Hf2O8SiSn (space group P-1) by PBEsol (remark: doubtful: the cell and its end members may not have kept one structure) -> ΔE_mix vs. R-3 Sn3SiO8 and R-3 Hf3SiO8 0.516 meV per atom